{"compound": "B2 ScRu", "space_group": "Pm-3m", "method": "DFT-LDA", "density of states within about 0.2 eV of the Fermi level [states/eV per atom]": 0.846, "mean Fermi velocity [10⁵ m/s]": 5.545}
{"compound": "Si5Ge3Sn2", "space_group": "R3m", "system": "+2.4% uniaxial strain along [0001], other dimensions held", "method": "DFT-LDA", "density of states within about 0.2 eV of the Fermi level [states/eV per atom]": 0.044, "energy relative to the unstrained cell [meV/atom]": 6.352, "uniaxial stress, positive in tension [GPa]": 3.656}
{"compound": "W6RhPt", "space_group": "P4/mmm", "system": "-2% biaxial strain in the (001) plane", "method": "DFT-LDA", "density of states within about 0.2 eV of the Fermi level [states/eV per atom]": 0.884}
{"compound": "Ti2CN", "space_group": "R-3m", "system": "+4.5% uniaxial strain along [1-100]", "method": "GGA-PBEsol", "density of states within about 0.2 eV of the Fermi level [states/eV per atom]": 0.345, "mean Fermi velocity [10⁵ m/s]": 5.769}
{"compound": "MoReS4", "system": "ultrathin sheet", "method": "DFT-LDA", "density of states within about 0.2 eV of the Fermi level [states/eV per atom]": 0.478}
{"compound": "bct Sn", "space_group": "I4/mmm", "method": "PBE+D3", "density of states within about 0.2 eV of the Fermi level [states/eV per atom]": 0.523, "mean Fermi velocity [10⁵ m/s]": 15.31, "shear modulus (Hill average) [GPa]": 7.00, "Young's modulus (Hill average) [GPa]": 20.00, "elastic constant C11 [GPa]": 59.44, "elastic constant C12 [GPa]": 41.83, "observed": "Sn (I41/amd): Young's modulus 49.9 GPa (cast); Sn (β (tetragonal), I41/amd): shear modulus 20.6 GPa"}
{"compound": "TaNbMn2Ru4", "space_group": "R-3m", "system": "-2% biaxial strain in the (0001) plane", "method": "GGA-PBE", "density of states within about 0.2 eV of the Fermi level [states/eV per atom]": 0.742, "spin polarisation near the Fermi level [%]": 69.69, "largest spin moment on one atom [μB]": 3.423, "energy relative to the unstrained cell [meV/atom]": 16.47, "mean in-plane stress, positive in tension [GPa]": -8.958}
{"compound": "InNbS4", "space_group": "P-6m2", "system": "+2.4% biaxial strain in the (0001) plane", "method": "DFT-LDA", "density of states within about 0.2 eV of the Fermi level [states/eV per atom]": 1.134}